DFT results

1. BaCo4N2 [P-1]: r2SCAN meta-GGA formation energy from the elements -0.2 eV atom⁻¹
2. La2FeRhTe6 [Pmn21]: r2SCAN+rVV10 formation energy from the elements -1.0 eV atom⁻¹
3. ZrNb2O7 [P21/c]: r2SCAN+rVV10 formation energy from the elements -3.2 eV atom⁻¹
4. Ni2HfO4 [P-4m2]: r2SCAN+U formation energy from the elements -2.3 eV atom⁻¹